Simulation summary

| crystal | case | method | remark | mean ICOHP of the intact back bonds to Zn before the modification (surface O bonded to 1 H of the added atoms) [eV] | mean ICOHP of the intact back bonds to Zn after the modification (surface O bonded to 1 H of the added atoms) [eV] |
|---|---|---|---|---|---|
| HF-adsorbed fluorinated w-ZnO(10-10) (rearranged, with surface F, 3.0 HF/nm²) | lateral cell area of 1.34 nm² | r2SCAN+rVV10 | a rebuilt layer, which a real surface needn't reach; from a provisional projection | -2.38 | -1.70 |